DFT results

Q: What does LAK on r2SCAN geometries give for an O atom (bonded to 1 Ga and 3 Zn; to 1 Ga and 2 Zn without the defect; 3.01 Å from the defect) at an O vacancy holding one H (charge -1; as H on metal; the missing O was bonded to 1 Ga and 2 Zn; nearest metals Ga at 1.5 Å, Zn at 1.5 Å, Zn at 1.9 Å, Zn at 3.1 Å and Zn at 3.2 Å) in amorphous Ga-Zn oxide (Ga:Zn = 1:5) (remark: such values missed their lab check; a learned potential made the glass; it may ionize in a larger cell; metals trap two of the electrons, and in HSE06 such forms are almost never as stable as charge +1)?
A: The ¹⁷O quadrupole coupling constant (C_Q) is 2.37 MHz.

Q: What does DFT (r2SCAN) give for an O atom (bonded to 3 Ga; 2.44 Å from the defect) at interstitial H (charge -1; as H on metal; nearest metals Ga at 1.6 Å, Ga at 2.0 Å, Ga at 2.9 Å, Ga at 3.0 Å and In at 3.1 Å) in non-crystalline In-Ga oxide of metal composition In:Ga = 1:2 (remark: such values missed their lab check; a learned potential made the glass; usually not the lowest form at this charge; the sign means little, as η is near 1)?
A: The ¹⁷O quadrupole coupling constant (C_Q) is -4.91 MHz and the EFG asymmetry parameter η is 0.97.

Task: estimate the HSE06 on r2SCAN geometries result for an O atom (bonded to 1 In and 3 Zn; 3.48 Å from the defect) at an O vacancy holding one H (charge -1; as H on metal; the missing O was bonded to 3 In and 1 Zn; nearest metals In at 1.6 Å, In at 2.0 Å, Zn at 2.3 Å, In at 2.7 Å and In at 3.6 Å) in amorphous In-Zn oxide (In:Zn = 1:3) (remark: such values missed their lab check; a learned potential made the glass; it may ionize in a larger cell; metals trap two of the electrons, and in HSE06 such forms are almost never as stable as charge +1).
Answer: ¹⁷O quadrupole coupling constant (C_Q) 4.01 MHz

Task: estimate the HSE06 on r2SCAN geometries result for an O atom (bonded to 3 Ga; 3.17 Å from the defect) at an O vacancy holding one H (charge -1; as H on metal; the missing O was bonded to 3 Ga; nearest metals Ga at 1.9 Å, Ga at 2.1 Å, Ga at 2.2 Å, Ga at 3.2 Å and Ga at 3.3 Å) in non-crystalline In-Ga oxide of metal composition In:Ga = 1:5 (remark: such values missed their lab check; a learned potential made the glass; metals trap two of the electrons, and in HSE06 such forms are almost never as stable as charge +1).
Answer: ¹⁷O quadrupole coupling constant (C_Q) 5.72 MHz

Q: What does r2SCAN with semicore states give for an O atom (bonded to 3 Ga at 1.80 to 2.03 Å) in amorphous Ga2O3 (defect-free, quenched sample 8) (remark: such values missed their lab check; a learned potential made the glass)?
A: The ¹⁷O quadrupole coupling constant (C_Q) is 5.00 MHz.

Task: estimate the LAK on r2SCAN geometries result for an O atom (bonded to 1 In and 2 Ga at 1.85 to 2.16 Å) in amorphous In-Ga oxide (In:Ga = 1:1) (defect-free, quenched sample 8) (remark: such values missed their lab check; a learned potential made the glass; the sign means little, as η is near 1).
Answer: ¹⁷O quadrupole coupling constant (C_Q) -4.35 MHz

Task: estimate the DFT (r2SCAN) result for an O atom (bonded to 1 Ga and 3 Zn; 3.36 Å from the defect) at an O vacancy (charge +2; the missing O was bonded to 1 Ga and 3 Zn; nearest metals Zn at 1.7 Å, Zn at 2.4 Å, Ga at 2.4 Å, Zn at 3.0 Å and Ga at 3.3 Å) in amorphous In-Ga-Zn oxide (In:Ga:Zn = 1:1:2) (remark: such values missed their lab check; a learned potential made the glass; includes a lasting rearrangement of the glass).
Answer: ¹⁷O quadrupole coupling constant (C_Q) 3.90 MHz and EFG asymmetry parameter η 0.82

Q: What does DFT (r2SCAN) give for an O atom (bonded to 3 Ga and 1 Zn; to 2 Ga and 1 Zn without the defect; 2.32 Å from the defect) at an O vacancy holding one H (charge -1; as H on metal; the missing O was bonded to 3 Ga; nearest metals Ga at 1.8 Å, Ga at 1.8 Å, Ga at 2.5 Å, Ga at 3.4 Å and Ga at 3.7 Å) in non-crystalline Ga-Zn oxide of metal composition Ga:Zn = 5:1 (remark: such values missed their lab check; a learned potential made the glass; metals trap two of the electrons)?
A: The ¹⁷O quadrupole coupling constant (C_Q) is 1.90 MHz and the EFG asymmetry parameter η is 0.60.

Task: estimate the LAK on r2SCAN geometries result for an O atom (bonded to 2 In and 2 Zn at 2.03 to 2.26 Å) in non-crystalline In-Zn oxide of metal composition In:Zn = 1:2 (quenched structure 3, no defects) (remark: such values missed their lab check; a learned potential made the glass; the sign means little, as η is near 1).
Answer: ¹⁷O quadrupole coupling constant (C_Q) 1.80 MHz

Q: What does LAK on r2SCAN geometries give for an O atom (of a hydroxyl; neighbours In at 2.28 Å (which has 7 O), In at 2.35 Å (6 O), In at 2.58 Å (4 O); H at 0.967 Å; 0.97 Å from the defect) at interstitial H (charge -1; as a hydroxyl; nearest metals In at 2.6 Å, In at 2.7 Å, In at 2.7 Å, In at 2.9 Å and In at 2.9 Å) in amorphous In2O3 (remark: such values missed their lab check; a learned potential made the glass; metals trap two of the electrons, and in HSE06 such forms are almost never as stable as charge +1; includes a lasting rearrangement of the glass)?
A: The ¹⁷O quadrupole coupling constant (C_Q) is -7.12 MHz and the EFG asymmetry parameter η is 0.40.

Task: estimate the DFT (r2SCAN) result for an O atom (bonded to 1 Ga and 2 Zn; 3.15 Å from the defect) at interstitial H (charge -1; as a hydroxyl; nearest metals Ga at 2.5 Å, Zn at 2.6 Å, Zn at 2.7 Å, Zn at 2.8 Å and Ga at 2.8 Å) in non-crystalline Ga-Zn oxide of metal composition Ga:Zn = 1:2 (remark: such values missed their lab check; a learned potential made the glass; metals trap two of the electrons, and in HSE06 such forms are almost never as stable as charge +1).
Answer: ¹⁷O quadrupole coupling constant (C_Q) 4.30 MHz and EFG asymmetry parameter η 0.61

Task: estimate the LAK on r2SCAN geometries result for an O atom (bonded to 3 Ga; 1.87 Å from the defect) at interstitial H (charge -1; as a hydroxyl; nearest metals Zn at 2.2 Å, Zn at 2.5 Å, Ga at 2.7 Å, Ga at 2.8 Å and Ga at 3.0 Å) in non-crystalline Ga-Zn oxide of metal composition Ga:Zn = 1:1 (remark: such values missed their lab check; a learned potential made the glass; metals trap two of the electrons; the sign means little, as η is near 1).
Answer: ¹⁷O quadrupole coupling constant (C_Q) -4.39 MHz

Task: estimate the DFT (r2SCAN) result for an O atom (bonded to 3 In and 1 Ga; 3.78 Å from the defect) at interstitial H (charge -1; as a hydroxyl; nearest metals Ga at 2.4 Å, Ga at 2.5 Å, Zn at 2.5 Å, In at 2.7 Å and In at 2.7 Å) in amorphous In-Ga-Zn oxide (In:Ga:Zn = 3:2:1) (remark: such values missed their lab check; a learned potential made the glass; it may ionize in a larger cell; metals trap two of the electrons, and in HSE06 such forms are almost never as stable as charge +1; the sign means little, as η is near 1).
Answer: ¹⁷O quadrupole coupling constant (C_Q) 1.46 MHz and EFG asymmetry parameter η 0.94

Q: What does DFT (r2SCAN) give for an O atom (bonded to 4 In; 3.56 Å from the defect) at an O vacancy holding two H (charge 0; as two H on metals; the missing O was bonded to 4 In; nearest metals In at 2.1 Å, In at 2.3 Å, In at 2.4 Å, In at 2.8 Å and Zn at 3.7 Å) in non-crystalline In-Zn oxide of metal composition In:Zn = 2:1 (remark: such values missed their lab check; a learned potential made the glass)?
A: The ¹⁷O quadrupole coupling constant (C_Q) is 2.72 MHz and the EFG asymmetry parameter η is 0.35.

Q: What does DFT (r2SCAN) give for an O atom (bonded to 2 In and 1 Ga; 3.09 Å from the defect) at an O vacancy holding one H (charge -1; as H on metal; the missing O was bonded to 3 In and 1 Ga; nearest metals In at 1.8 Å, Ga at 1.9 Å, In at 2.4 Å, In at 2.8 Å and In at 3.4 Å) in amorphous 10:1:1 indium-gallium-zinc oxide (remark: such values missed their lab check; a learned potential made the glass; it may ionize in a larger cell; metals trap two of the electrons, and in HSE06 such forms are almost never as stable as charge +1)?
A: The ¹⁷O quadrupole coupling constant (C_Q) is 3.49 MHz and the EFG asymmetry parameter η is 0.76.

Task: estimate the DFT (r2SCAN) result for an O atom (bonded to 3 In and 1 Ga; 2.85 Å from the defect) at an O vacancy holding one H (charge -1; as H on metal; the missing O was bonded to 3 In and 1 Ga; nearest metals Ga at 1.7 Å, In at 1.9 Å, In at 2.4 Å, In at 2.5 Å and In at 3.6 Å) in non-crystalline In-Ga oxide of metal composition In:Ga = 3:1 (remark: such values missed their lab check; a learned potential made the glass; it may ionize in a larger cell; metals trap two of the electrons, and in HSE06 such forms are almost never as stable as charge +1; the sign means little, as η is near 1).
Answer: ¹⁷O quadrupole coupling constant (C_Q) -2.56 MHz and EFG asymmetry parameter η 0.90